Within r2SCAN+rVV10, a free-standing (11-20) film of 8 cation layers cut from hexagonal (P-3m1) La2O3 (indexed on a 3.9 × 3.9 × 6.1 Å cell, with 4 H2O taken up on each face per 41 Å² cell) (remark: not checked against measurements; some molecules are loosely bound and turn easily; sensitive to the arrangement of H) is found to have a percentage change from bulk in the separation of cation layers 1 and 2 (labelled from the surface whose vacuum level is higher) of 3.3 %, a percentage change from bulk in the separation of cation layers 2 and 3 (labelled from the surface whose vacuum level is higher) of -0.6 %, a percentage change from bulk in the separation of cation layers 3 and 4 (labelled from the surface whose vacuum level is higher) of 0.6 %, a percentage change from bulk in the separation of cation layers 4 and 5 (labelled from the surface whose vacuum level is higher) of -0.5 %, a percentage change from bulk in the separation of cation layers 5 and 6 (labelled from the surface whose vacuum level is higher) of 0.7 % and a percentage change from bulk in the separation of cation layers 6 and 7 (labelled from the surface whose vacuum level is higher) of -0.6 %.

Vacancy-mediated migration of yttrium in ditantalum carbide (space group P-3m1) (replacing tantalum, with a tantalum-site vacancy as its partner) was studied in RPBE on r2SCAN geometries (remark: the same calculation in r2SCAN missed its lab check), where its activation energy of diffusion at a fixed vacancy concentration equals 2.97 eV.

the surface reaction HCOOH* → HCO* + OH* on Mo(321) precovered with 2.4 (Cp)/nm² (cell cross-section 1.67 nm^2) was studied in rev-vdW-DF2 (remark: this method missed its lab check on clean surfaces' barriers; the layer has a lower arrangement that the search missed; the clean surface's cell may differ in width), where its coverage-induced shift of the transition-state energy from its clean-surface value, both relative to the gas phase equals 0.03 eV.

The Ca_Hf–Ta_Hf center in monoclinic hafnium(IV) oxide (lowest-energy configuration for each charge state) was studied in DFT-r2SCAN (remark: the pair may not be bound; not checked against measurements), where its Ω_rel for q = -3 with EF at the valence-band maximum equals 12.7 Å^3 and its relaxation volume for q = -3, EF at the CBM equals 10.1 Å^3.

Within r2SCAN+rVV10, the reaction Si-O + HCl → Si-Cl + H-O of one molecule with one Si-O bond in low-density non-crystalline SiO2 (pristine network before the molecule arrives, at one representative 1.63 Å bond from the attacked Si in its SiO4 unit to the leaving O, which bridges 2 Si at 127°) (remark: the glass is a bond-switching model) is found to have a Bader charge on the attacked Si atom of 3.26 e and an atoms-in-molecules (AIM) net charge of the leaving oxygen of -1.62 e.

the aqueous oxidation of the Si-H bond of Si(SiH3)2F-H (a cluster model of silicon) by H2O2 with F⁻ (3 further explicit waters, etchant at 1 mol/L, its parts already together, multistep oxidation) was studied in PBE0-D3(BJ)/SMD//B3LYP-D4 (remark: this method missed its lab check; no saddle was found, so a constrained structure stands in for it), where its ΔG at 25 °C from the separated reactants to the first transition state (Si–O bond formation with hydrogen transfer) equals 34.1 kJ/mol.

An O atom (of a hydroxyl; neighbours Ga at 1.88 Å (which has 5 O), In at 2.16 Å (6 O), In at 2.63 Å (6 O); H at 0.991 Å; 0.99 Å from the defect) at interstitial H (charge -1; as a hydroxyl; nearest metals Ga at 2.3 Å, Ga at 2.4 Å, In at 2.8 Å, In at 3.0 Å and In at 3.1 Å) in amorphous In-Ga mixed oxide with a molar In-to-Ga ratio of 3:1 was studied in LAK on r2SCAN geometries (remark: such values missed their lab check; a learned potential made the glass; it may ionize in a larger cell; metals trap two of the electrons, and in HSE06 such forms are almost never as stable as charge +1; the sign means little, as η is near 1), where its C_Q (e²qQ/h) of ¹⁷O equals 5.57 MHz and its asymmetry parameter of the nuclear quadrupole interaction equals 0.90.

a single Pt adatom on Ru(10-10) was studied in DFT-PBEsol (remark: the same calculation in r2SCAN+rVV10 missed its lab check on barriers), where its Ea for hopping along the fast-diffusion direction equals 0.445 eV, its Ed (hopping, second easiest direction) equals 1.263 eV and its exchange diffusion barrier with a surface atom equals 2.049 eV.